DFT results

Calculations on IrCu3 (Cmmm) (at 4 GPa) with optB88-vdW yield a near-Fermi-level density of states (DOS, window half-width ≈ 0.2 eV) of 0.543 states/eV per atom and a ⟨vF⟩ of 5.319 10⁵ m/s.
With PBEsol, we obtain for L10 MnGa (P4/mmm, no. 123) (biaxial ε∥ = +0.5%, (001) plane) a near-Fermi-level density of states (DOS, window half-width ≈ 0.2 eV) of 0.465 states/eV per atom, a ⟨vF⟩ of 5.214 10⁵ m/s, a spin polarization ratio near the Fermi energy of -27.73 %, a largest local magnetic moment (spin contribution) of 2.375 μ_B, a strain energy of 0.432 meV atom⁻¹ and an average in-plane stress (tensile positive) of 1.155 GPa.
Calculations on NbWSe3Te (P3m1, no. 156) with vdW-DF yield a near-Fermi-level density of states (DOS, window half-width ≈ 0.2 eV) of 0.558 states/eV per atom.
Calculations on Ba2FeNbO6 (Pmm2, no. 25) with r2SCAN yield a near-Fermi-level density of states (DOS, window half-width ≈ 0.2 eV) of 0.136 states/eV per atom, a spin polarization ratio near the Fermi energy of -63.12 % and a largest local magnetic moment (spin contribution) of 3.983 μ_B.
With PBE, we obtain for PtMg2 (Fm-3m, no. 225) a near-Fermi-level density of states (DOS, window half-width ≈ 0.2 eV) of 0.296 states/eV per atom, a ⟨vF⟩ of 9.598 10⁵ m/s, an isotropic shear modulus μ (Hill approximation) of 25.76 GPa, an aggregate Young's modulus Y (VRH) of 68.81 GPa, an elastic stiffness coefficient c11 of 110.3 GPa and an elastic stiffness coefficient c12 of 49.38 GPa.
With WC, we obtain for L12 LaSn3 (Pm-3m) (remark: doubtful) a near-Fermi-level density of states (DOS, window half-width ≈ 0.2 eV) of 0.589 states/eV per atom.
With PBEsol, we obtain for Ta2W2CN3 (Cm) (on the lattice of Ta2Nb2CN3) a near-Fermi-level density of states (DOS, window half-width ≈ 0.2 eV) of 0.453 states/eV per atom.
With PBE, we obtain for D022 NbPd3 (I4/mmm, no. 139) (in the NbAl3 lattice) a near-Fermi-level density of states (DOS, window half-width ≈ 0.2 eV) of 0.553 states/eV per atom, a ⟨vF⟩ of 4.361 10⁵ m/s, a Drude plasma energy ħω_p averaged over directions of 4.517 eV, a Drude ħω_p (ab-plane component) of 5.126 eV, a bare c-axis plasma frequency ωp,c of 2.944 eV and an orientationally averaged ρλ figure of merit of 12.01 10⁻¹⁶ Ω m².
With SCAN, we obtain for Re3B (Cmcm, no. 63) (biaxial ε∥ = -1.5%, (001) plane) a near-Fermi-level density of states (DOS, window half-width ≈ 0.2 eV) of 0.530 states/eV per atom.
Calculations on Si2CGe (Pm, no. 6) (ε_[001] = +2.4%, uniaxial) with WC yield a near-Fermi-level density of states (DOS, window half-width ≈ 0.2 eV) of 0.118 states/eV per atom.
Calculations on Ag3Cu2NiAl2 (Amm2, no. 38) with LDA yield a near-Fermi-level density of states (DOS, window half-width ≈ 0.2 eV) of 0.344 states/eV per atom.
With WC, we obtain for a 2D form of HfTe2 a near-Fermi-level density of states (DOS, window half-width ≈ 0.2 eV) of 0.250 states/eV per atom.
Calculations on Zr3VN (Cmcm, no. 63) (in the Zr3AlN lattice) with PBEsol yield a near-Fermi-level density of states (DOS, window half-width ≈ 0.2 eV) of 0.847 states/eV per atom, a spin polarization ratio near the Fermi energy of 3.70 % and a largest local magnetic moment (spin contribution) of 1.709 μ_B.
With LDA, we obtain for NiTe2 (P63/mmc, no. 194) a near-Fermi-level density of states (DOS, window half-width ≈ 0.2 eV) of 0.516 states/eV per atom.
With PBEsol, we obtain for Ge2SbAuTe5 (P3m1) (+1% biaxial strain in the (0001) plane) a near-Fermi-level density of states (DOS, window half-width ≈ 0.2 eV) of 0.606 states/eV per atom.
With PBEsol, we obtain for PbHgSSe (Pmm2) a near-Fermi-level density of states (DOS, window half-width ≈ 0.2 eV) of 0.192 states/eV per atom and a ⟨vF⟩ of 6.443 10⁵ m/s.
With LDA (VWN), we obtain for ZrTi2N3 (I4/mmm) (-2% biaxial strain in the (001) plane) a near-Fermi-level density of states (DOS, window half-width ≈ 0.2 eV) of 0.373 states/eV per atom.
With PBE, we obtain for B2 TiCo (Pm-3m, no. 221) (remark: doubtful) a near-Fermi-level density of states (DOS, window half-width ≈ 0.2 eV) of 0.904 states/eV per atom, a ⟨vF⟩ of 3.395 10⁵ m/s and a largest local magnetic moment (spin contribution) of 0.948 μ_B.
With LDA, we obtain for Cd2Bi2Te5 (P-3m1) (remark: doubtful) a near-Fermi-level density of states (DOS, window half-width ≈ 0.2 eV) of 0.080 states/eV per atom.
Calculations on Mn2Te3 (R-3c, no. 167) with PBEsol yield a near-Fermi-level density of states (DOS, window half-width ≈ 0.2 eV) of 0.742 states/eV per atom and a largest local magnetic moment (spin contribution) of 2.771 μ_B.
With WC, we obtain for Cr3Si-type Mo3Si a near-Fermi-level density of states (DOS, window half-width ≈ 0.2 eV) of 0.485 states/eV per atom.
Calculations on Ag3In4Sn (Pm) (+1% uniaxial strain along [001]) with PBEsol yield a near-Fermi-level density of states (DOS, window half-width ≈ 0.2 eV) of 0.368 states/eV per atom, a strain energy of 0.224 meV atom⁻¹ and a uniaxial stress (+ tensile, − compressive) of 0.377 GPa.
Calculations on B2 YZn with r2SCAN yield a near-Fermi-level density of states (DOS, window half-width ≈ 0.2 eV) of 0.888 states/eV per atom and a ⟨vF⟩ of 3.921 10⁵ m/s.
Calculations on SnSeTe (P3m1, no. 156) with PBE+D3(BJ) yield a near-Fermi-level density of states (DOS, window half-width ≈ 0.2 eV) of 0.518 states/eV per atom and a ⟨vF⟩ of 7.234 10⁵ m/s.
Calculations on In3AlNSb3 (Pmm2, no. 25) (biaxial ε∥ = +0.5%, (001) plane) with SCAN yield a near-Fermi-level density of states (DOS, window half-width ≈ 0.2 eV) of 0.162 states/eV per atom.
With WC, we obtain for Pt4GeSi3 (R3m, no. 160) a near-Fermi-level density of states (DOS, window half-width ≈ 0.2 eV) of 0.235 states/eV per atom.
Calculations on MgCuSn2H6 (Amm2, no. 38) with rev-vdW-DF2 yield a near-Fermi-level density of states (DOS, window half-width ≈ 0.2 eV) of 0.142 states/eV per atom.
With LAK, we obtain for TaAlW5Mo (R3m) a near-Fermi-level density of states (DOS, window half-width ≈ 0.2 eV) of 0.593 states/eV per atom.
With r2SCAN, we obtain for ω-Hf a near-Fermi-level density of states (DOS, window half-width ≈ 0.2 eV) of 0.744 states/eV per atom.
Calculations on TaMoCo6 (P4/mmm, no. 123) (biaxial ε∥ = +3%, (001) plane) with PBE yield a near-Fermi-level density of states (DOS, window half-width ≈ 0.2 eV) of 0.778 states/eV per atom, a spin polarization ratio near the Fermi energy of -30.26 %, a largest local magnetic moment (spin contribution) of 0.664 μ_B, a strain energy of 20.88 meV atom⁻¹ and an average in-plane stress (tensile positive) of 9.050 GPa.
With rSCAN, we obtain for CoCu (P63/mmc) a near-Fermi-level density of states (DOS, window half-width ≈ 0.2 eV) of 0.536 states/eV per atom, a ⟨vF⟩ of 5.029 10⁵ m/s, a spin polarization ratio near the Fermi energy of -47.96 % and a largest local magnetic moment (spin contribution) of 1.873 μ_B.
Calculations on LaVO2S (P4/mmm, no. 123) with r2SCAN yield a near-Fermi-level density of states (DOS, window half-width ≈ 0.2 eV) of 0.401 states/eV per atom and a spin polarization ratio near the Fermi energy of 84.15 %.